Simulation summary

Ruddlesden-Popper Sr3Fe2O6 [I4/mmm]; r²SCAN+U; density 5.14 g/cm³; energy above competing phases -19 meV/atom
BaZr(BO3)2 [R-3m]; DFT (r2SCAN); density 4.38 g/cm³; energy above competing phases 9 meV/atom; cohesive energy 6.89 eV/atom
Mn4AsCl5 [P2/m]; r²SCAN+U+rVV10; density 2.77 g/cm³
monoclinic (SCl₂F)(AsF₆) [P2₁, No. 4]; r²SCAN+D4; density 2.84 g/cm³; energy above competing phases 18 meV/atom
TaNbS [P4/nmm]; optB86b-vdW; density 10.08 g/cm³; energy above competing phases 0 meV/atom; states at Fermi level 0.60 per eV per atom
tetragonal CeAu₄Ga₂ [I4/mmm, No. 139]; DFT (r2SCAN); density 13.22 g/cm³; energy above competing phases 57 meV/atom; cohesive energy 3.81 eV/atom; states at Fermi level 0.34 per eV per atom
cubic Li₇Rh [Fm3̄m, No. 225]; DFT (r2SCAN); density 2.01 g/cm³; energy above competing phases 54 meV/atom; cohesive energy 2.05 eV/atom; states at Fermi level 0.37 per eV per atom
monoclinic ThV₂O₆ [C2/m, No. 12]; DFT (r2SCAN); density 6.50 g/cm³; cohesive energy 6.69 eV/atom
tetragonal K₃AuH₅ [I4/mcm, No. 140]; DFT (r2SCAN); density 3.24 g/cm³; energy above competing phases 58 meV/atom; cohesive energy 2.17 eV/atom; states at Fermi level 0.17 per eV per atom
K2SrSn4 [R3m]; DFT-PBE; density 4.03 g/cm³; energy above competing phases 66 meV/atom; cohesive energy 2.63 eV/atom
Rb2La2TiS6 [P-31m]; r²SCAN+rVV10; density 3.55 g/cm³; cohesive energy 4.92 eV/atom
hexagonal Ti₃V₂Si₃ [P6₃/mcm, No. 193]; DFT-PBE; density 4.75 g/cm³; energy above competing phases -50 meV/atom; cohesive energy 5.79 eV/atom; states at Fermi level 0.82 per eV per atom
hexagonal Rb₃Bi [P6₃/mmc, No. 194]; r²SCAN+rVV10; density 3.84 g/cm³; energy above competing phases -96 meV/atom; cohesive energy 1.74 eV/atom [lab value: Rb3Bi (cubic): density 4.27 g/cm³ (X-ray density)]
trigonal Bi₂SeS₂ [P3m1, No. 156]; r²SCAN+D4; density 6.73 g/cm³; energy above competing phases 19 meV/atom
rhombohedral TlLuO₂ [R3̄m, No. 166]; DFT (r2SCAN); density 10.59 g/cm³; energy above competing phases 104 meV/atom; cohesive energy 5.58 eV/atom
orthorhombic MnF₄ [Cmce, No. 64]; r²SCAN+rVV10; density 3.91 g/cm³; energy above competing phases 44 meV/atom; cohesive energy 3.96 eV/atom
monoclinic LiWS₂ [P2₁/m, No. 11]; DFT (r2SCAN); density 6.89 g/cm³; energy above competing phases 105 meV/atom; cohesive energy 4.84 eV/atom; states at Fermi level 0.16 per eV per atom
hexagonal Nb₃Te₄ [P6₃/m, No. 176]; DFT-PBE; density 7.08 g/cm³; energy above competing phases -38 meV/atom; cohesive energy 4.84 eV/atom; states at Fermi level 0.53 per eV per atom
LaLuF6 [Pmn21]; DFT (r2SCAN); density 6.72 g/cm³; cohesive energy 6.12 eV/atom
Li2(BF4)F [P-42m]; DFT-PBE; density 1.42 g/cm³; energy above competing phases 25 meV/atom; cohesive energy 4.85 eV/atom
cubic Mg₃Au [P2₁3, No. 198]; DFT (r2SCAN); density 6.00 g/cm³; energy above competing phases 96 meV/atom; cohesive energy 2.48 eV/atom; states at Fermi level 0.25 per eV per atom
tetragonal K₂LiMnP₂ [P4̄m2, No. 115]; DFT-PBE; density 2.45 g/cm³; cohesive energy 2.80 eV/atom; states at Fermi level 0.27 per eV per atom
tetragonal NaAuF₄ [P4/mcc, No. 124]; DFT (r2SCAN); density 5.69 g/cm³; energy above competing phases 67 meV/atom; cohesive energy 3.18 eV/atom [lab value: NaAuF4 (KBrF4 type, I4/mcm): density 5.88 g/cm³ (powder, X-ray density)]
monoclinic Ga(OH)₃·H₂O [Pc, No. 7], non-spin-polarized; r²SCAN+rVV10; density 3.47 g/cm³; cohesive energy 3.93 eV/atom
(NH4)2NaAlF6 [Fm-3m]; DFT (r2SCAN); density 2.27 g/cm³; energy above competing phases -4 meV/atom; cohesive energy 3.97 eV/atom
orthorhombic LaCuMgSeS₂ [Cmcm, No. 63]; r²SCAN+rVV10; density 5.07 g/cm³; energy above competing phases 56 meV/atom; cohesive energy 4.77 eV/atom
triclinic Si₂H₆BrCl [P1̄, No. 2]; r²SCAN+D4; density 1.74 g/cm³
triclinic PN₂H [P1, No. 1]; DFT (r2SCAN); density 1.78 g/cm³; cohesive energy 4.23 eV/atom
MnPtBi [F-43m]; r²SCAN+rVV10; density 11.88 g/cm³; energy above competing phases 131 meV/atom; cohesive energy 4.42 eV/atom; states at Fermi level 0.29 per eV per atom
orthorhombic KBaMn₂O₅ [Immm, No. 71]; DFT (r2SCAN); density 5.08 g/cm³; energy above competing phases 175 meV/atom; cohesive energy 4.79 eV/atom
sulvanite-type Cu₃TaSe₄ [P4̄3m, No. 215]; r²SCAN+D4; density 6.40 g/cm³; energy above competing phases -72 meV/atom
B27 TiSi; DFT-PBE; density 4.23 g/cm³; energy above competing phases -36 meV/atom; cohesive energy 5.69 eV/atom; states at Fermi level 0.27 per eV per atom [lab value: density 4.21 g/cm³ (X-ray)]